Calculated properties

formula & space group & case & theory & remark & lowest Γ-point phonon frequency excluding acoustic modes (imaginary reported as negative) [cm⁻¹] \\
\hline
CdPd$_7$ & Fm$\bar{3}$m & - & PET-MAD-S 1.6 (machine-learned potential) & - & 97.26 \\
InGeP & R3m & - & PET-OMAD-S (machine-learned potential) & - & 42.15 \\
Ga2SiSe & I-42d & - & MACE-MPA-0+D3(BJ) (machine-learned potential) & - & 51.21 \\
Sc4AsTe2Se & I4/mmm & - & MACE-MPA-0 (machine-learned potential) & - & 39.16 \\
CoB & P6$_3$/mmc & - & r2SCAN & - & 278.3 \\
CuAgNiCo & Pmm2 & - & PBEsol & - & 99.45 \\
SiSTe & P2/m & - & rVV10 & - & 85.29 \\
WTi$_2$C$_2$ & P4/mbm & - & PET-MAD-S 1.6 (machine-learned potential) & - & 161.2 \\
Ti4Pd4Cu4Ga2AlIn & No. 121 & - & PET-OMAD-S (machine-learned potential) & - & 52.71 \\
H$_4$MnP$_3$NS$_6$ & R3 & - & PET-OMat-S (machine-learned potential) & - & 75.03 \\
TiCrMo$_2$N$_4$ & P$\bar{3}$m1 & - & PBEsol & - & 141.9 \\
AmI$_2$ & P2$_1$/c & - & r2SCAN & doubtful & 29.28 \\
GaHg$_2$AgTe$_4$ & I$\bar{4}$2m & - & PBEsol & - & 25.03 \\
C20H14N2O8 & P-1 & at 2 GPa & r²SCAN+D3(BJ) & - & 55.44 \\
Au2Cu4Sn3 & C2/m & - & PET-OMAD-S (machine-learned potential) & - & 26.26 \\
VNbN & P4/nmm & - & PBEsol & - & 145.6 \\